DFT results

monoclinic Ge4NbPbSi2 (space group Pm) by DFT (PBE) → average of the 4 shortest interatomic distances from the Nb site 2.672 angstrom
monoclinic Ba3Nb4Pb3S16 (space group C2/m) by DFT (PBEsol) → average of the 4 shortest interatomic distances from the Nb site 2.260 angstrom